First-principles data

According to DFT-PBEsol, Al1 O1 P1 Se1 Te2 (P1, No. 1) has a heat of formation of -0.64 eV/atom.
At the DFT (r2SCAN) level, ZnGeN2 (zinc germanium dinitride) (R-3m, No. 166) (remark: doubtful) shows a heat of formation of 0.11 eV/atom.
At the MS-PBEl level, N2 Nb1 V1 (P3m1, No. 156) shows a heat of formation of -0.68 eV/atom.
According to DFT (r2SCAN), Cu2CdGeTe4 (I-42m) has a heat of formation of -0.23 eV/atom.
According to PET-MAD-S 1.6 (machine-learned potential), Al2 La2 S1 (R-3m, No. 166) has a heat of formation of -1.29 eV/atom.
According to DFT-PBEsol, ordered Ge0.25Si0.75C (P-4m2, No. 115) has a heat of formation of -0.11 eV/atom.
According to MACE-MPA-0 (machine-learned potential), B2 Li2 O6 Zr1 (R-3m, No. 166) has a heat of formation of -2.66 eV/atom.
According to BEEF-vdW, Ir1 Mo2 Ni1 (Pmmm, No. 47) has a heat of formation of -0.14 eV/atom.
At the DFT-PBEsol level, F8 Mg1 Y2 (C2/m, No. 12) shows a heat of formation of -3.96 eV/atom.
According to DFT-PBEsol, Ag1 In2 Sb1 Te2 (I-4m2, No. 119) has a heat of formation of -0.16 eV/atom.
According to vdW-DF3-opt1, Hf2PtS4Se2 (P3m1) has a heat of formation of -1.24 eV/atom.
According to MACE-MPA-0 (machine-learned potential), Al2 Ga1 Ir3 Rh3 Sc3 (Imm2, No. 44) has a heat of formation of -0.99 eV/atom.